crystal & symmetry & functional & remark & result \\
\hline
BiRuO3 (bismuth ruthenium oxide) & R3m & SevenNet-0 (machine-learned potential) & doubtful: it relaxed to a cell whose proportions differ from the given one's by over 8%; without LO-TO splitting & highest zone-center phonon 454 cm-1 \\
Al2PAs & Cm & DFT-r2SCAN & - & volume 21.6 Å³/atom \\